Computed values

Within r2SCAN meta-GGA, B2 S4 Zn1 [No. 82] (temperature: 300, carriers: holes, doping: 19) is found to have a share of polar phonons in the pure crystal's scattering of holes at 300 K of 81 %, a holes' deformation potential of 0.9 eV, an electronic permittivity, as AMSET was given it of 6.1, a static permittivity, as AMSET was given it of 8.2 and a polar phonon's effective energy of 41 meV.
Ge1 Mg1 Se4 Zn1 [No. 82] (temperature: 300, carriers: holes, doping: 19) was studied in r2SCAN meta-GGA, where its share of polar phonons in the pure crystal's scattering of holes at 300 K equals 87 %, its holes' deformation potential equals 0.8 eV and its electronic permittivity, as AMSET was given it equals 5.8.
Cu1 Ga1 I4 [No. 82] (temperature: 300, bands: hse06, carriers: holes, doping: 19) was studied in AMSET (r2SCAN's bands fitted to HSE06's, with spin-orbit coupling), where its share of polar phonons in the pure crystal's scattering of holes at 300 K equals 94 %, its rate at which polar phonons scatter holes in the pure crystal at 300 K equals 100.7 per ps, its conductivity with 10¹⁹ holes per cm³ at 300 K by AMSET equals 37 S/cm and its Seebeck coefficient with 10¹⁹ holes per cm³ at 300 K by AMSET equals 356 μV/K.
In1 O4 Sb1 [No. 109] (temperature: 300, bands: hse06, carriers: holes, doping: 19) was studied in AMSET (r2SCAN's bands fitted to HSE06's, with spin-orbit coupling), where its share of polar phonons in the pure crystal's scattering of holes at 300 K equals 98 %, its rate at which polar phonons scatter holes in the pure crystal at 300 K equals 81.0 per ps, its conductivity with 10¹⁹ holes per cm³ at 300 K by AMSET equals 18 S/cm and its Seebeck coefficient with 10¹⁹ holes per cm³ at 300 K by AMSET equals 335 μV/K.
Within AMSET without the carriers' screening of phonons (r2SCAN's bands fitted to HSE06's, with spin-orbit coupling), cubic antiperovskite Sr₃SbN (temperature: 300, bands: hse06, carriers: holes, doping: 19) is found to have a share of polar phonons in the pure crystal's scattering of holes at 300 K of 99 %, a rate at which polar phonons scatter holes in the pure crystal at 300 K of 69.4 per ps, a conductivity with 10¹⁹ holes per cm³ at 300 K by AMSET of 92 S/cm and a Seebeck coefficient with 10¹⁹ holes per cm³ at 300 K by AMSET of 177 μV/K.
Within AMSET without the carriers' screening of phonons (r2SCAN's bands fitted to HSE06's, with spin-orbit coupling), Co1 Li2 Rh1 S4 [No. 164] (temperature: 300, bands: hse06, carriers: holes, doping: 19) is found to have a share of polar phonons in the pure crystal's scattering of holes at 300 K of 89 %, a rate at which polar phonons scatter holes in the pure crystal at 300 K of 22.1 per ps and a Seebeck coefficient with 10¹⁹ holes per cm³ at 300 K by AMSET of 443 μV/K.
Cl1 I1 Pb1 [No. 62] (temperature: 300, bands: hse06, carriers: holes, doping: 19) was studied in AMSET (r2SCAN's bands fitted to HSE06's, with spin-orbit coupling), where its share of polar phonons in the pure crystal's scattering of holes at 300 K equals 95 %, its rate at which polar phonons scatter holes in the pure crystal at 300 K equals 555.8 per ps and its Seebeck coefficient with 10¹⁹ holes per cm³ at 300 K by AMSET equals 494 μV/K.
La3InAl2H18 [P-3] (temperature: 300, bands: hse06, carriers: holes, doping: 19) was studied in AMSET without the carriers' screening of phonons (r2SCAN's bands fitted to HSE06's, with spin-orbit coupling), where its share of polar phonons in the pure crystal's scattering of holes at 300 K equals 77 %, its rate at which polar phonons scatter holes in the pure crystal at 300 K equals 21.9 per ps and its Seebeck coefficient with 10¹⁹ holes per cm³ at 300 K by AMSET equals 418 μV/K.
Within AMSET (r2SCAN's bands fitted to HSE06's, with spin-orbit coupling), cubic ZnS (temperature: 300, bands: hse06, carriers: holes, doping: 19) is found to have a share of polar phonons in the pure crystal's scattering of holes at 300 K of 82 %, a rate at which polar phonons scatter holes in the pure crystal at 300 K of 61.5 per ps and a Seebeck coefficient with 10¹⁹ holes per cm³ at 300 K by AMSET of 359 μV/K.
Ge2AsP3 [Pnma] (temperature: 300, bands: hse06, carriers: holes, doping: 19) was studied in AMSET without the carriers' screening of phonons (r2SCAN's bands fitted to HSE06's, with spin-orbit coupling), where its share of polar phonons in the pure crystal's scattering of holes at 300 K equals 72 %, its rate at which polar phonons scatter holes in the pure crystal at 300 K equals 6.7 per ps and its Seebeck coefficient with 10¹⁹ holes per cm³ at 300 K by AMSET equals 384 μV/K.
Within r2SCAN meta-GGA, Ac1 O2 Rb1 [No. 166] (temperature: 300, carriers: holes, doping: 19) is found to have a share of polar phonons in the pure crystal's scattering of holes at 300 K of 93 %, an electronic permittivity, as AMSET was given it of 3.4, a static permittivity, as AMSET was given it of 17.1, a polar phonon's effective energy of 49 meV and a longitudinal modulus, as AMSET was given it of 105 GPa.